Calculated properties

Task: estimate the LDA result for CaAg3Zn2 [Cmmm].
Answer: mean atomic volume 17.9 Å^3/atom

Task: estimate the mBJ result for KBaSb [P4/nmm, no. 129] (remark: doubtful).
Answer: electron effective mass 1.20 m_e

Q: What does HSE06 give for HfNb2Al [P4/mmm]?
A: The calculated energy gap is 0.00 eV.

Q: What does LDA give for In3GaP2As2 [Cm, no. 8]?
A: The mean atomic volume is 24.8 Å^3/atom.

Q: What does r2SCAN+D3(BJ)-ATM give for CsGaS2 [C2] (on the lattice of CsGaSe2)?
A: The calculated smallest direct gap is 3.346 eV.

Task: estimate the optB86b-vdW result for K2PbBi2 [Ibam, no. 72].
Answer: density of electronic states g(E) within roughly 0.4 eV on either side of the Fermi level 0.580 states/eV per atom

Q: What does PET-OMAD-S (machine-learned potential) give for ordered InP0.8Sb0.2 [Imm2, no. 44] (remark: without LO-TO splitting)?
A: The highest optical phonon frequency at Γ is 327 cm⁻¹.

Task: estimate the r2SCAN result for MgZrTiO5 [Cmc21, no. 36].
Answer: mean atomic volume 12.4 Å^3/atom